DFT results

crystal, space group, functional, specific heat c at T = 300 K [kJ/(kg K)]
Al₃InN₄, Cm, r2SCAN, 0.523